First-principles data

Calculations on a free-standing 2D crystal of WMoS4 (in-plane ε_xx = ε_yy = -0.75%) with Stillinger-Weber (force field) yield an energy relative to the unstrained cell of 1.453 meV/atom and a mean in-plane stress, positive in tension of -1.127 N/m.

Calculations on thortveitite-type In2Ge2O7 (C2/m) (under biaxial strain of +2.4% in the (010) plane) with DFT-PBE yield an energy relative to the unstrained cell of 8.191 meV/atom and a mean in-plane stress, positive in tension of 4.237 GPa.

With SevenNet-l3i5 (machine-learned potential), we obtain for SnSi4C5 (P3m1) (ε = +3% along [1-100], all other strain components zero) an energy relative to the unstrained cell of 11.78 meV/atom and a uniaxial stress, positive in tension of 10.65 GPa.

With PET-OMat-S (machine-learned potential), we obtain for AlInGa6Sb8 (F-43m) (under biaxial strain of +2% in the (110) plane) an energy relative to the unstrained cell of 6.909 meV/atom and a mean in-plane stress, positive in tension of 1.756 GPa.

Calculations on Co3Ni2Si10 (C2/m) (under biaxial strain of +2.4% in the (001) plane) with MACE-MPA-0 (machine-learned potential) yield an energy relative to the unstrained cell of 10.53 meV/atom and a mean in-plane stress, positive in tension of 5.220 GPa.

Calculations on rutile-type CrO2 (under biaxial strain of -1.6% in the (110) plane) with PET-OMat-S (machine-learned potential) yield an energy relative to the unstrained cell of 8.663 meV/atom and a mean in-plane stress, positive in tension of -9.064 GPa.

With RPBE, we obtain for a sheet of SnO (+1.6% uniaxial strain in its plane, at right angles to a shortest lattice vector) an energy relative to the unstrained cell of -0.028 meV/atom and a uniaxial stress, positive in tension of -0.014 N/m.

With DFT-PBEsol, we obtain for RuNiSi2 (P2_1) (under biaxial strain of -2% in the (001) plane) an energy relative to the unstrained cell of 12.17 meV/atom and a mean in-plane stress, positive in tension of -8.294 GPa.

With DFT-PBEsol, we obtain for Ba2ZrTiO6 (P4/mmm) (+1.5% shear strain between [001] and [100]) an energy relative to the unstrained cell of 0.985 meV/atom and a shear stress of 1.538 GPa.

With DFT (LDA), we obtain for La2GaAlO6 (C2/m) (under biaxial strain of +1% in the (001) plane) an energy relative to the unstrained cell of 2.558 meV/atom and a mean in-plane stress, positive in tension of 3.971 GPa.

Calculations on a free-standing 2D crystal of Pt3TeSSe4 (uniaxial strain of +1.6% parallel to the shortest primitive vector) with GFN1-xTB (tight binding) yield an energy relative to the unstrained cell of 1.339 meV/atom and a uniaxial stress, positive in tension of 0.679 N/m.

Calculations on ZrTiO4 (I-4m2) (+2% biaxial strain in (001), no Poisson relaxation) with DFT-PBE yield an energy relative to the unstrained cell of 12.46 meV/atom and a mean in-plane stress, positive in tension of 7.605 GPa.

With MACE-MPA-0 (machine-learned potential), we obtain for Na5CoSO2 (P4/mmm) (-1.5% biaxial strain in the (001) plane) an energy relative to the unstrained cell of 1.952 meV/atom and a mean in-plane stress, positive in tension of -1.089 GPa.

Calculations on TiO2 (P3_121) (ε = +1% along [11-20], all other strain components zero) with GFN1-xTB (tight binding) yield an energy relative to the unstrained cell of 0.418 meV/atom and a uniaxial stress, positive in tension of 0.783 GPa.

Calculations on V2W3 (C2/m) (uniaxially strained by +1.2% along [001]) with PET-MAD-S 1.6 (machine-learned potential) yield an energy relative to the unstrained cell of 1.793 meV/atom and a uniaxial stress, positive in tension of 3.102 GPa.

With DFT-PBEsol, we obtain for ThGa2 (I41/amd) (+1.6% biaxial strain in the (001) plane, other dimensions held) an energy relative to the unstrained cell of 7.847 meV/atom and a mean in-plane stress, positive in tension of 3.476 GPa.